With r²SCAN, we obtain for Ga2RhLa8 (space group No. 12) a N_5d(E_F) of La in states/(eV·La atom) of 0.84, a N_4f(E_F) of La in states/(eV·La atom) of 0.10, a N_4d(E_F) of Rh in states/(eV·Rh atom) of 0.40, a N_4s(E_F) of Ga in states/(eV·Ga atom) of 0.020 and a N_4p(E_F) of Ga in states/(eV·Ga atom) of 0.21. Calculations on Cu3Sc (space group No. 166) with r²SCAN yield a N_3d(E_F) of Sc in states/(eV·Sc atom) of 1.22 and a N_3d(E_F) of Cu in states/(eV·Cu atom) of 0.15. Calculations on MnPd4Pt (space group Cmmm) with r²SCAN yield a N_3d(E_F) of Mn in states/(eV·Mn atom) of 0.14, a N_4d(E_F) of Pd in states/(eV·Pd atom) of 0.63 and a N_5d(E_F) of Pt in states/(eV·Pt atom) of 0.68. Calculations on CuMgBa (space group No. 189) with r²SCAN yield a N_5d(E_F) of Ba in states/(eV·Ba atom) of 1.24 and a N_3d(E_F) of Cu in states/(eV·Cu atom) of 0.058. With r²SCAN, we obtain for Ba2Pd4CuGe3 (space group P-4m2) a N_5d(E_F) of Ba in states/(eV·Ba atom) of 0.47, a N_4d(E_F) of Pd in states/(eV·Pd atom) of 0.28, a N_3d(E_F) of Cu in states/(eV·Cu atom) of 0.12, a N_4s(E_F) of Ge in states/(eV·Ge atom) of 0.042 and a N_4p(E_F) of Ge in states/(eV·Ge atom) of 0.69. With r²SCAN, we obtain for Sc6SiTe3Se2 (space group No. 12) a N_3d(E_F) of Sc in states/(eV·Sc atom) of 0.92, a N_3p(E_F) of Si in states/(eV·Si atom) of 0.046, a N_5s(E_F) of Te in states/(eV·Te atom) of 0.003, a N_5p(E_F) of Te in states/(eV·Te atom) of 0.070 and a N_4p(E_F) of Se in states/(eV·Se atom) of 0.041. With r²SCAN, we obtain for Ir4Ti4Zr5 (space group No. 87) a N_4d(E_F) of Zr in states/(eV·Zr atom) of 0.74, a N_3d(E_F) of Ti in states/(eV·Ti atom) of 0.74 and a N_5d(E_F) of Ir in states/(eV·Ir atom) of 0.25. Calculations on La3CuN (space group P4/mbm) with r2SCAN+rVV10 yield a N_5d(E_F) of La in states/(eV·La atom) of 0.90, a N_4f(E_F) of La in states/(eV·La atom) of 0.068, a N_3d(E_F) of Cu in states/(eV·Cu atom) of 0.14 and a N_2p(E_F) of N in states/(eV·N atom) of 0.046. With r²SCAN, we obtain for ScHf2Rh2 (space group Cmcm) a N_3d(E_F) of Sc in states/(eV·Sc atom) of 0.50, a N_5d(E_F) of Hf in states/(eV·Hf atom) of 0.66 and a N_4d(E_F) of Rh in states/(eV·Rh atom) of 0.40. With r²SCAN, we obtain for Al2GaCo5B2 (space group No. 127) a N_3d(E_F) of Co in states/(eV·Co atom) of 0.23, a N_4s(E_F) of Ga in states/(eV·Ga atom) of 0.002, a N_4p(E_F) of Ga in states/(eV·Ga atom) of 0.053, a N_3p(E_F) of Al in states/(eV·Al atom) of 0.053 and a N_2p(E_F) of B in states/(eV·B atom) of 0.052. Calculations on Rh2Ge (space group Fm-3m) with r²SCAN yield a N_4d(E_F) of Rh in states/(eV·Rh atom) of 0.66, a N_4s(E_F) of Ge in states/(eV·Ge atom) of 0.11 and a N_4p(E_F) of Ge in states/(eV·Ge atom) of 0.19. Calculations on Zn3Ca4Si (space group No. 25) with r²SCAN yield a N_3d(E_F) of Ca in states/(eV·Ca atom) of 0.49, a N_3d(E_F) of Zn in states/(eV·Zn atom) of 0.006 and a N_3p(E_F) of Si in states/(eV·Si atom) of 0.37. Calculations on Rh20Ca7B14 (space group No. 69) with r²SCAN yield a N_3d(E_F) of Ca in states/(eV·Ca atom) of 0.098, a N_4d(E_F) of Rh in states/(eV·Rh atom) of 0.21 and a N_2p(E_F) of B in states/(eV·B atom) of 0.15. With r²SCAN, we obtain for In3Zn3Y2 (space group No. 47) a N_4d(E_F) of Y in states/(eV·Y atom) of 0.89, a N_3d(E_F) of Zn in states/(eV·Zn atom) of 0.010, a N_5s(E_F) of In in states/(eV·In atom) of 0.019 and a N_5p(E_F) of In in states/(eV·In atom) of 0.32. Calculations on PbPtRb (space group No. 12) with r²SCAN yield a N_5d(E_F) of Pt in states/(eV·Pt atom) of 0.22, a N_6s(E_F) of Pb in states/(eV·Pb atom) of 0.026 and a N_6p(E_F) of Pb in states/(eV·Pb atom) of 0.49. Calculations on NbHfSi (space group No. 139) with r²SCAN yield a N_5d(E_F) of Hf in states/(eV·Hf atom) of 0.46, a N_4d(E_F) of Nb in states/(eV·Nb atom) of 0.59 and a N_3p(E_F) of Si in states/(eV·Si atom) of 0.14.